According to rev-vdW-DF2, the reaction Cu(Me-amd)* → Cu* + Me-amd* on Cu(111) (Me-amd: N,N'-dimethylacetamidinate) (remark: the saddle has no imaginary mode on a rigid slab) has a Cu-N bond length in the transition state (breaking bond) of 2.87 angstrom, a net atomic Bader charges summed over the adsorbate in the transition state of -0.44 e and a ΔZPE‡ (forward) of -0.02 eV.
At the ωB97M-V//ωB97X-D3(BJ) level, the reaction NiCl2(C2H4)(g) + e⁻ → NiCl(C2H4)⁺(g) + Cl(g) + 2e⁻ (remark: not checked against measurements) shows a thermochemical threshold at 0 K of 11.29 eV.
According to LAK on r2SCAN geometries, an O atom (neighbours Ga at 1.87 Å (which has 3 O), Zn at 2.00 Å (4 O), Ga at 2.03 Å (5 O), In at 2.25 Å (5 O); 2.85 Å from the defect) at an O vacancy (charge +1; the missing O was bonded to 1 In, 1 Ga and 2 Zn; nearest metals Ga at 1.8 Å, In at 2.3 Å, Zn at 2.3 Å, Zn at 2.5 Å and Zn at 3.4 Å) in a-InGaZnO (In:Ga:Zn = 4:1:1) (remark: a learned potential made the glass; it may ionize in a larger cell; this form is never the stable one in HSE06) has a local s spin magnetization inside the PAW sphere of 0.005 electrons and a p component of the local spin magnetization in the PAW sphere of 0.050 electrons.
At the r2SCAN-D4//ωB97X-D3(BJ) level, the Ir(NO) + CO dissociation channel of the isolated Ir(CO)(NO) molecule (remark: not checked against measurements) shows a BDE(0 K) of 2.98 eV.